Simulation summary

fragmentation of vapor-phase ZrH3(SH) on electron capture into a structurally rearranged ZrH2(SH)⁻ ion and a neutral hydrogen atom by ωB97M-V//ωB97X-D3(BJ) (remark: not checked against measurements) -> thermochemical threshold at 0 K -0.08 eV
electron ionization of gaseous GeF2(NH2)2 with neutral loss of GeF2(NH2) to leave NH2⁺ and 2 free electrons by ωB97M-V//ωB97X-D3(BJ) (remark: not checked against measurements) -> thermochemical threshold at 0 K 14.90 eV